First-principles data

Formula & Space group & Theory & Remark & Calculated E$_g$ [eV] \\
\hline
hexagonal CsHgBi & P6$_3$/mmc, No. 194 & r2SCAN+rVV10 & without spin-orbit coupling & 0.0 \\